DFT results

[SevenNet-0 (machine-learned potential)] ordered Ba0.5Ca0.5ZrO3 in Amm2: E_form = -3.2 eV atom⁻¹
[rev-vdW-DF2] Pt4Pd2Si3 in Amm2 (remark: doubtful: it includes the strain energy of another functional's geometry): E_form = -0.6 eV atom⁻¹